DFT results

According to HSE06, BiVO₂(SeO₃)₂ (space group P2₁/c, #14) (geometry optimized with r2SCAN) (remark: it relaxed far from the starting structure) has a calculated least direct gap of 3.69 eV.